crystal	symmetry	case	theory	conduction band minimum below the vacuum level [eV]
CuSrO6I	#149	(11-20) facet, d_slab = 5.1 Å	HISS	4.7
BeHgZn2S4	R3m	(11-20) surface, 9.4 Å film	DFT (PBEsol)	4.1
Sr3GeO	Pnma	(100) surface, 14.2 Å film	r2SCAN meta-GGA	1.7
AlCaSiH	#156	(11-20) facet, d_slab = 6.2 Å	r2SCAN meta-GGA	3.8
ordered K2.5Li0.5Sb	#166	(10-10) facet, d_slab = 5.1 Å	HISS	1.5
Ca3STe2	#164	(11-20) facet, d_slab = 6.4 Å	SCAN+rVV10	2.8
HfP2O6F2	#164	sheet, 2L	r2SCAN+D3(BJ)	2.8
AlGa2NAs2	#8	(010) facet, d_slab = 3.7 Å	HSE06 hybrid DFT	3.2